First-principles data

β-W was studied in DFT-HSE06, where its lowest zone-center optical phonon frequency (negative if imaginary) equals 99.77 cm^-1.
ZnMnNiSr (No. 160) was studied in DFT-HSE06, where its density of states N(E) averaged over approximately EF ± 0.2 eV equals 0.492 states/eV per atom, its spin polarization near the Fermi level equals -20.03 % and its largest atomic spin magnetic moment equals 4.370 μB.
Within PBEsol+DMFT, Sn₂GaMn₆Si₃ (No. 65) (8 GPa) is found to have a long-time d-shell moment in the paramagnet (maximum over sites) of 1.031 μB, a largest instantaneous d-shell magnetic moment of 2.145 μB and an effective mass enhancement of 1.968.
Within MACE-MPA-0+D3(BJ) (machine-learned potential), Zn₃PbTe₄ (No. 160) is found to have a formation energy of -0.3 eV atom⁻¹.
AuScTe2 (I-42d) was studied in DFT-HSE06, where its atomic volume equals 33 Å³ per atom.
SiPtO4 (I41md) was studied in SevenNet-l3i5 (machine-learned potential), where its lowest zone-center optical phonon frequency (negative if imaginary) equals 89.01 cm^-1.
Within DFT-PBEsol, In₂GeBi₂ (No. 12) is found to have a lowest zone-center optical phonon frequency (negative if imaginary) of 22.17 cm^-1.
scheelite-type MoCaO₄ (-1% biaxial strain parallel to (001)) was studied in DFT-r2SCAN, where its static k value equals 11. As measured, unstrained MoCaO4 (I41/a) has a static permittivity of 10.8 (ceramic, at microwave frequency).